PBE0-D3(BJ) on r²SCAN+rVV10 geometries gives the reaction Ge-Se + CH3OH → Ge-OCH3 + H-Se of one molecule with one Ge-Se bond in amorphous GeSe (at one 2.41 Å bond picked for a low transition state and for a low product, with the attacked Ge bonded to 1 Se and 3 Ge, and the leaving Se to 2 Ge at an angle of 113° to the bond) (remark: a learned potential made the glass) a theoretical gap of the cell at Γ (before the molecule comes) of 1.99 eV and a theoretical gap of the cell at Γ (with the molecule beside it, before it reacts) of 2.02 eV.
PBE0-D3(BJ) on r²SCAN+rVV10 geometries gives the reaction Si-O + NH3 → Si-NH2 + H-O of one molecule with one Si-O bond in amorphous CaMgSi2O6 (at one 1.68 Å bond picked as typical, with the attacked Si bonded to 4 O, and the leaving O to 2 Si and 1 Mg at angles of 96° and 126° to the bond) (remark: a learned potential made the glass) a theoretical gap of the cell at Γ (before the molecule comes) of 6.59 eV, a theoretical gap of the cell at Γ (with the molecule beside it, before it reacts) of 6.47 eV, a theoretical gap of the cell at Γ (at the transition state) of 6.42 eV and a theoretical gap of the cell at Γ (in the product) of 6.46 eV.
PBE0-D3(BJ) on r²SCAN+rVV10 geometries gives the reaction Si-O + H2S → Si-SH + H-O of one molecule with one Si-O bond in a-La2Si2O7 (one site selected for a low-lying product, d(Si–O) = 1.58 Å, attacked Si with 4 O neighbors, leaving O with 1 Si and 2 La, ∠ at O = 103° and 147° from this bond) (remark: a learned potential made the glass; the molecule falls apart with no barrier; the attacked bond doesn't fully break) a theoretical gap of the cell at Γ (in the product) of 6.07 eV.
r²SCAN+rVV10 predicts that the reaction Hf-O + HBr → Hf-Br + H-O of one molecule with one Hf-O bond in a-Hf2Si2O5N2 (at one 2.24 Å Hf–O bond chosen for a low-energy product, with the attacked Hf bonded to 6 O and the leaving O bonded to 1 Si and 2 Hf at 98° and 142° to the bond) (remark: a learned potential made the glass; the molecule splits at another bond first) has a theoretical gap of the cell at Γ (in the product) of 3.43 eV.